Calculated properties

r2SCAN meta-GGA run on As3 Ni4 Y2 Zn1 (space group C222, no. 21), cobalt substitutional on nickel (Co(Ni)) (site 2 of 3), 1 out of 12 finished: substitution energy = 0.33 eV
DFT (PBEsol) run on Mo1 Nb5 Ti2 (space group I4/mmm, no. 139), tantalum substitutional on niobium (Ta(Nb)) (14-fold site), 1 out of 20 finished: density of states within about 0.4 eV of the Fermi level = 1.440 states/eV per atom
PET-MAD-S 1.6 (machine-learned potential) run on Hf2 Ru1 (space group P4/mmm, no. 123), (110) face, thickness t = 4.5 Å finished: surface energy = 2.00 J/m²
r2SCAN meta-GGA run on Ca3 Ir4 Si4 (space group I-42m, no. 121), cobalt substitutional on iridium (Co(Ir)), 1 out of 12 finished: density of states within about 0.4 eV of the Fermi level = 0.386 states/eV per atom